With rVV10, we obtain for a sheet of ScI3 (space group R-3) (2 layers) an IP of 6.21 eV. Calculations on Y$_{3}$ScC$_{2}$Se$_{2}$ (11$\bar{2}$0) (space group P3m1, no. 156) (3.7-Å-thick slab) with HSE yield an IP of 4.00 eV. Calculations on Hg$_{4}$ZnSe$_{2}$Te$_{3}$ (100) (space group Imm2, no. 44) (4.4-Å-thick slab) with HSE yield an IP of 5.50 eV. Calculations on the (001) surface of RbBeI3 (space group C2/m) (18.0 Å film) with r²SCAN yield an IP of 5.99 eV.